DFT results

According to MACE-MPA-0 (machine-learned potential), orthorhombic Sr4BiSb (Cmmm, #65) has a Voigt–Reuss–Hill shear modulus of 17.86 GPa, a Hill-averaged Young's modulus of 43.96 GPa, a largest normal-mode wavenumber at the simulation cell's Brillouin-zone center of 123.0 1/cm and a relative energy vs. I4mm ordering of 0.356 meV per atom.
According to r2SCAN, a sheet of SnSe (biaxially strained in plane by +4.8%) has a minimum optical phonon frequency ω_min at the Γ point (imaginary modes negative) of 55.91 1/cm.
At the LDA level, ScAlN2 (R-3m) shows a harmonic average of the effective mass of holes over crystal directions of 0.447 m₀.
At the PBE level, trigonal Al3AsSb2 (P3m1, #156) (ε_biax = -3% in the (10-10) plane) (remark: doubtful: the gap is so narrow that the bands may be inverted) shows a conduction-band effective mass of 0.12 m₀.
At the PBE level, rhombohedral Mg3ZnSSe3 (R3m, #160) shows a bulk modulus B0 of 50 GPa.
According to r2SCAN, cubic GeSiO4 (F-43m, #216) (lattice fixed to that of SnSiO4) (remark: doubtful) has a harmonic average of the effective mass of holes over crystal directions of 1.829 m₀.
According to PBEsol, orthorhombic CoAg (Cmmm, #65) has an E_f of 0.5 eV/atom.
At the PBEsol level, rhombohedral Mn2NiNbO6 (R3, #146) (remark: not the ground state) shows a D(E) averaged from about 0.2 eV below to about 0.2 eV above EF of 0.439 states/eV per atom, a spin polarisation near the Fermi level of -79.24 % and a maximum site-projected spin moment of 4.116 μ_B.
According to GW (G₀W₀@PBE), orthorhombic Al3P2As (Imm2, #44) (uniaxial strain ∥ [001]: -1.5%) has a calculated Eg^dir of 2.313 eV.
At the PW91 level, SnGeSi6 (P-42m) (+2.25% uniaxial strain along [110]) shows a strain-induced change in total energy of 4.546 meV per atom and a uniaxial stress σ (positive in tension) of 2.850 GPa.
At the PBEsol level, monoclinic Ti4GeSi7 (C2, #5) (uniaxial strain ∥ [001]: -1.2%) shows a D(E) averaged from about 0.4 eV below to about 0.4 eV above EF of 0.357 states/eV per atom.
According to r2SCAN, PdAuAg6 (P4/mmm) (-3% uniaxial strain along [001]) has a mean lateral strain ε_lat of 1.378 %.